Simulation summary

Within r2SCAN+rVV10, the reaction O-H* + SiMe3(NHSiMe3) + MeNH2 → O-SiMe3* + SiMe3(NH2) + MeNH2 (first ligand exchange) on α-cristobalite SiO2(101) with 4.9 single silanols per nm² (1.63 nm² cell) is found to have a zero-point correction to the co-adsorption energy of both molecules before reaction of 0.03 eV and a ZPE(separated products) − ZPE(separated reactants) of 0.01 eV.